DFT results

Ir$_4$Mo$_2$NbTaSi$_4$ in Pm
functional: PBEsol
mean Ta–neighbor distance (15 nearest neighbors): 2.925 Å
mean Nb–neighbor distance (15 nearest neighbors): 2.925 Å